When Cs5RbCl2Br4 (space group C2/m) is calculated with LDA (remark: doubtful: it includes the strain energy of another functional's geometry), the ΔE_mix vs. Immm Cs₃ClBr₂ and Immm Rb₃ClBr₂ is 3.670 meV/atom.